Calculated properties

compound; space group; case; method; bulk modulus [GPa]
ZnSiN2; R3m; -1.5% biaxial strain in the (0001) plane; PBE+D3(BJ); 195
Al2Ir; P4/mmm; -; DFT-PBEsol; 155